First-principles data

Calculations on CdTa2 (space group I4/mmm) with MS-B86bl yield an atomic volume of 19 Å^3/atom.
With vdW-DF, we obtain for Nb2Pt2S6TeSe (space group Cm) (remark: doubtful: it includes the strain energy of another functional's geometry) an E_form of -0.6 eV/atom.
With PET-OMAD-S (machine-learned potential), we obtain for Ba2CaS3 (space group P-3m1) a bulk elastic modulus of 48 GPa.
With GGA-PBEsol, we obtain for Ga2Ni3Sc (space group P63/mmc) a lowest zone-center optical phonon frequency (negative if imaginary) of 76.70 cm^-1.
Calculations on CuGeSiP3 (space group Cm) (Cm order with 57% unlike pairs) with r²SCAN yield an E_form of -0.1 eV/atom.
Calculations on C8H8Br4 (space group P21/c) (at 0.5 GPa) with HSE06+D3(BJ) (remark: without LO-TO splitting) yield a highest-frequency Γ mode without LO–TO splitting of 3158 cm^-1.
With optB86b-vdW, we obtain for Mg2TiZn (space group P4/mmm) a N(E) within ~0.2 eV of EF of 0.900 states/eV per atom and an average electron speed at the Fermi level of 3.069 10⁵ m/s.
With DD-PBE0, we obtain for C14H12Cl6Si2 (space group P-1) a computed bandgap energy of 6.8 eV.